At the GGA-PBEsol level, KNaTiF6 [P312] (+3% biaxial strain in the (10-10) plane, other dimensions held) shows an E(ε) − E(0) of 4.237 meV atom⁻¹ and a mean in-plane stress (negative in compression) of 1.259 GPa.
According to PET-OMat-S (machine-learned potential), tetragonal Ga2SSi [I-42d] (+2% uniaxial strain along [100], other dimensions held) has an E(ε) − E(0) of 2.549 meV atom⁻¹ and a uniaxial stress (+ tensile, − compressive) of 1.820 GPa.
According to SevenNet-l3i5 (machine-learned potential), monoclinic GeNa2PbSe4 [Cm] (+0.75% biaxial strain in the (010) plane) has an E(ε) − E(0) of 0.165 meV atom⁻¹ and a mean in-plane stress (negative in compression) of 0.137 GPa.
At the GFN1-xTB (tight binding) level, tetragonal Ge2Si5Sn [P-42m] (+2% uniaxial strain along [001], other dimensions held) shows an E(ε) − E(0) of 3.303 meV atom⁻¹ and a uniaxial stress (+ tensile, − compressive) of 2.207 GPa.
According to r2SCAN+D3(BJ), Sb2S2Se [R-3m] (-0.75% biaxial strain in the (0001) plane) (remark: doubtful) has an E(ε) − E(0) of 0.944 meV atom⁻¹.
At the r2SCAN+SOC level, rhombohedral Ba2Br6KNa [R3] (+1.5% biaxial strain in the (0001) plane) shows an E(ε) − E(0) of 1.192 meV atom⁻¹ and a mean in-plane stress (negative in compression) of 0.325 GPa.
According to r2SCAN+rVV10, Al2NP [R3m] (-3.6% biaxial strain in the (0001) plane) has an E(ε) − E(0) of 31.93 meV atom⁻¹ and a mean in-plane stress (negative in compression) of -9.382 GPa.
At the SevenNet-0 (machine-learned potential) level, tetragonal CuGaHg2Se4 [I-4] (+1.5% shear strain between [110] and [001]) shows an E(ε) − E(0) of 0.355 meV atom⁻¹ and a tangential stress of 0.289 GPa.